Calculated properties

InAsS in P21/m was studied in BEEF-vdW, where its average volume per atom equals 24.5 Å^3/atom. Au3Zr2 in P4/nmm was studied in HSE, where its average volume per atom equals 19.1 Å^3/atom. Within GGA-PBEsol, In3S3Sb in Cm is found to have an average volume per atom of 30.5 Å^3/atom. Within GGA-PBEsol, HgS2Zn in Pna21 is found to have an average volume per atom of 22.0 Å^3/atom. Within r²SCAN, CCdScY2 in P4/mmm is found to have an average volume per atom of 22.2 Å^3/atom. KMnSe2 in I-4m2 was studied in r²SCAN, where its average volume per atom equals 26.7 Å^3/atom. Within BLYP, LiNbO3-type ZnSnO3 in R3c (+1% biaxial strain in the (11-20) plane) is found to have an average volume per atom of 12.3 Å^3/atom. RhAg4 in I4/m was studied in GGA-PBEsol, where its average volume per atom equals 15.9 Å^3/atom.